Computed values

compound  space group  functional  result
Ca5 In1 Pd6  Immm  r²SCAN  interband ε2 (0.5 eV) 109; interband ε2 (0.75 eV) 68; interband ε2 (1 eV) 32; interband ε2 (1.25 eV) 19; interband ε2 (1.5 eV) 11; interband ε2 (2 eV) 6.7
Ca3 Mo1 O6  C2/m  r²SCAN shifted to the HSE06 gap  refractive index at long wavelengths 2.12; electronic permittivity 4.50; refractive index at 589 nm 2.21; birefringence at long wavelengths 0.050; birefringence at 589 nm 0.064; Abbe number 17
Mo1 Pd4 Pt4  I4/mmm  r²SCAN  states at the Fermi level 0.76 per eV per atom
C₁₉H₁₅NO₂S  P-1  r²SCAN+rVV10  electron mass (at 11° from [11−1]) 7.0 m_e; electron mass (at 10° from [011]) 12 m_e; electron mass (at 25° from a) 18 m_e
Ag2 Br8 Ce1 Sn1  P2/m  r²SCAN+rVV10  mean Bader basin volume (Ag) 19.9 Å³; mean Bader basin volume (Ce) 20.4 Å³; mean Bader basin volume (Sn) 20.4 Å³; mean Bader basin volume (Br) 36.3 Å³
Ag1 F6 In1 Tl2  Fm-3m  r²SCAN  energy above hull 15 meV/atom; cohesive energy 3.62 eV/atom; density 7.05 g/cm³; formation energy with spin-orbit coupling -2.106 eV/atom
Br1 La1 Mo1 O4  Pc  HSE  calculated least direct gap 3.11 eV; calculated band gap with spin-orbit coupling 3.03 eV
Fe1 Hf1 Mn1 Ti1  F-43m  r²SCAN  wavelength (dip in reflectance) 440 nm; reflectance (dip in reflectance) 42 %
F6 K1 Mo1 Tl2  Fm-3m  HSE  calculated least direct gap 2.33 eV
Ca1 Cl6 Pb1 Zn1  P-31c  r²SCAN+rVV10  field gradient Vzz (Zn) -0.179 ×10²¹ V/m²; field gradient's asymmetry (Zn) 0.00; quadrupole coupling size (Zn) 0.527 MHz; highest NQR line (Zn) 0.158 MHz; field gradient Vzz (Cl) 8.40 ×10²¹ V/m²; field gradient's asymmetry (Cl) 0.83
La4YAg5  P4/mmm  r²SCAN  unscreened plasma energy of free electrons 4.52 eV; least unscreened plasma energy over polarisations 3.82 eV; lowest plasmon 10.92 eV; plasmonic quality −ε1/ε2 at 633 nm 0.36; sunlight absorbed by an opaque piece 41 %; daylight through a 10 nm film 37 %
As1 Cd1 Cl6 Tl1  P312  r²SCAN+rVV10  electrons per atom (filled shells, Tl 6s) 2.0; band centre from the valence band top (filled shells, Tl 6s) -3.17 eV; electrons per atom (filled shells, Tl 6p) 0.7; electrons per atom (filled shells, Cd 4d) 10; band centre from the valence band top (filled shells, Cd 4d) -7.45 eV; electrons per atom (filled shells, As 4s) 2.0
gamma-Ag₃SI  -  r²SCAN  bulk modulus 47 GPa
Cr1 Mn1 Ru1  Imma  r²SCAN  states at the Fermi level per eV per atom of its element (Cr 3d) 0.75; states at the Fermi level per eV per atom of its element (Mn 3d) 0.87; states at the Fermi level per eV per atom of its element (Ru 4d) 0.98
In4 Sb1 Se3  I4/mmm  r²SCAN+rVV10  permittivity at 633 nm (ε1) 4.0; permittivity at 633 nm (ε2) 10
Mn1 S2  Fd-3m  r²SCAN  colour CIELAB (L*) 72; colour CIELAB (a*) 0.00; colour CIELAB (b*) 6; colour CIELAB (C*) 6
C₁₀H₆BrNO₂  P-1  HSE  calculated band gap 2.5 eV
K2NpBr2Cl4  C2/m  HSE  calculated band gap 3.4 eV
Al2 Co1 Ir2 Mn1 V2  P-4m2  r²SCAN  calculated band gap with spin-orbit coupling 0.00 eV
Bi1 Hf1 Sb1 Zr1  P-6m2  r²SCAN+rVV10  states at the Fermi level per eV per atom of its element (Hf 5d) 0.55; states at the Fermi level per eV per atom of its element (Zr 4d) 0.69; states at the Fermi level per eV per atom of its element (Bi 6s) 0.004; states at the Fermi level per eV per atom of its element (Bi 6p) 0.041; states at the Fermi level per eV per atom of its element (Sb 5s) 0.001; states at the Fermi level per eV per atom of its element (Sb 5p) 0.029
C₁₁H₉F₂N₃O₂  P2₁  r²SCAN+rVV10 shifted to the HSE06 gap  refractive index at 589 nm (at 39° from a) 1.73; refractive index at 589 nm (along b) 1.74; refractive index at 589 nm (at 37° from c) 1.75
Mo1 Nb1 Si4  P2  r²SCAN  mean Bader charge (Nb) 0.86 e; mean Bader charge (Mo) 0.26 e; mean Bader charge (Si) -0.28 e
La3 Sb1 Se6  Cmc2₁  HSE  calculated band gap 1.7 eV
Al1 La2 Zn1  P4/mmm  r²SCAN  absorption of a small sphere in water (400 to 700 nm) 15 μm²/μm³; absorption of a small sphere in water (700 to 1350 nm) 3.9 μm²/μm³